Within DFT-PBE, gallium aluminum phosphide (Ga3AlP4) (R3m, rhombohedral) (at 3 GPa) is found to have an average volume per atom of 20 Å^3/atom.
Sn3GeSi2N8 (Pm) (-2.4% biaxial strain in the (001) plane) was studied in DFT-PBEsol, where its maximum first-shell bond length around tin equals 2.105 Å and its strain component in the direction normal to (001) equals 1.754 %.
SrLaNi2S6 (Fm-3m) was studied in DFT-PBEsol, where its formation enthalpy equals -1.0 eV/atom.
chalcopyrite cadmium germanium arsenide was studied in MACE-MPA-0 (machine-learned potential), where its average volume per atom equals 26 Å^3/atom.
Within DFT-PBE, Sc2CS (P3m1, trigonal) (-2.25% biaxial strain in the (0001) plane, other dimensions held) is found to have an average nearest-neighbor distance of 2.188 Å, a shortest C nearest-neighbour distance of 2.039 Å and a maximum first-shell bond length around carbon of 2.222 Å.
chromium arsenide (Cr2As) (P4/nmm, tetragonal) was studied in DFT (LDA) (remark: doubtful), where its electronic DOS in a window of about ±0.4 eV centered on the Fermi energy equals 1.043 states/eV per atom.
indium gallium nitride (InGa3N4) (P3m1, trigonal) (-2.4% uniaxial strain along [0001]) was studied in DFT-PBE, where its average electron effective mass equals 0.11 mₑ.
Within DFT-PBE, magnesium zinc oxide (MgZn2O3) (P63mc, hexagonal) is found to have a lattice parameter a of 3.292 Å, a lattice constant c of 15.71 Å, a D_calc of 4.572 g cm⁻³ and an average nearest-neighbor distance of 1.997 Å.
Within HSEsol, strontium chromium nitride (Sr2CrN3) (P-1, triclinic) (at 3 GPa) is found to have a calculated min. direct gap of 1.980 eV.
Within DFT-PBEsol, strontium titanium vanadium oxide (Sr2TiVO6) (P4/mmm, tetragonal) is found to have a formation enthalpy of -3.1 eV/atom.
Within WC, indium gallium aluminum oxide (InGaAl2O6) (Cm, monoclinic) is found to have a calculated min. direct gap of 2.649 eV.
Within SevenNet-l3i5 (machine-learned potential), CoZnOTe (R3m) (+0.5% biaxial strain in the (0001) plane) is found to have an average volume per atom of 16 Å^3/atom.
SnGeSi2O8 (C2, monoclinic) (-0.8% uniaxial strain along [100]) was studied in PBE+D3(BJ), where its calculated min. direct gap equals 2.872 eV.
MoSSe (P-3m1) was studied in HSE06@PBE, where its calculated min. direct gap equals 2.153 eV.
cubic PbVO3 (Pm-3m) (spins alternating (110) planes) was studied in DFT-PBE, where its electronic DOS in a window of about ±0.4 eV centered on the Fermi energy equals 0.383 states/eV per atom and its largest single-site spin moment (m_max) equals 0.392 Bohr magnetons.
AlBN2 (P3m1, trigonal) was studied in PBE+D2 (remark: doubtful: it includes the strain energy of another functional's geometry), where its formation enthalpy equals -0.6 eV/atom.